Calculated properties

a-SiO2 surface, OH coverage 4.1 nm⁻², etch step (*O)3Si(OH) + HF(g) + H2O(g) → (*O)3SiF + H2O(g) + H2O(g) (HF replacing OH, with H2O as the proton's relay), initial Si site coordination: 4 O at 1.60/1.63/1.64/1.64 Å, A_cell = 1.45 nm² | transition-state theory on rev-vdW-DF2//r²SCAN+rVV10 (remark: r2SCAN+rVV10 missed its lab check on barriers; one patch of a glass that a learned potential made; one site of one small amorphous model; the products lie above the transition state; the surface is metastable, as it has a lower form) | log10 of the unimolecular rate constant in s⁻¹ at 25 °C, adsorbed state to transition state: -1.5 | log10 of the unimolecular rate constant in s⁻¹ at 250 °C, adsorbed state to transition state: 4.4 | log10 of the unimolecular rate constant in s⁻¹ at 600 °C, adsorbed state to transition state: 7.5
Si(100)-(2×1), with one H on each dimer atom, etch step (*Ge)2(*SiH)SiF + HF(g) + H2O(g) → (*Ge)2SiF2 + *SiH2 + H2O(g) (HF breaking the Si-Si dimer bond, with H2O as the proton's relay; Ge in place of two of the site's Si neighbours), 1.18 nm² cell | transition-state theory on RPBE//r²SCAN+rVV10 (remark: r2SCAN+rVV10 missed its lab check on barriers) | log10 of the unimolecular rate constant in s⁻¹ at 25 °C, adsorbed state to transition state: -12.2
otherwise clean Si(001)-2×1, with its top three layers of Ge, reaction Cl* + H* → HCl(g) (recombinative desorption) at the two atoms of one dimer (Ge-Cl and Ge-H), slab model with a 2.36 nm² lateral cell | transition-state theory on RPBE//r²SCAN+rVV10 (remark: r2SCAN+rVV10 missed its lab check on barriers) | log10(k/s⁻¹) at 400 °C: 1.4 | log10(k/s⁻¹) at 600 °C: 4.2 | log10(k/s⁻¹) at 800 °C: 5.9 | log10(k/s⁻¹) at 1000 °C: 7.1